Simulation summary

At the RPBE level, Cu/Ni(111) at +1.5% strain, 200 °C, 100 Pa (remark: counted from water less hydrogen) shows an energy of adsorbed O of 1.10 eV.

At the DFT-PBE level, the (100) surface of barium rhodium germanide (BaRhGe3) in No. 107 shows a work function of 3.5 eV.